DFT results

Si substituting for Ni at the Σ3 (111)[1-10] symmetric tilt grain boundary in NiAl with the CsCl structure (substitutional at a Ni site 2.6 Å from the GB plane, one solute per 0.57 nm²) was studied in r²SCAN (remark: not checked against measurements), where its segregation energy from a substitutional site in bulk NiAl (negative if bound) equals -0.53 eV.

NiAl(110)/SiO2(0001) coincidence interface (α-quartz, O-terminated), S on Al site (Al replaced by a solute atom 1.4 Å from the interface, coverage one solute per 1.74 nm², 15 and 8 surface cells matched, relative rotation 30°, SiO2 strained 2.9% and 0.8%) was studied in r²SCAN (remark: not checked against measurements; an idealized interface, with no sites tried inside the SiO2; the partner has distorted; a lower, rearranged form isn't counted), where its segregation energy from a substitutional site in bulk NiAl (negative if bound) equals -2.27 eV.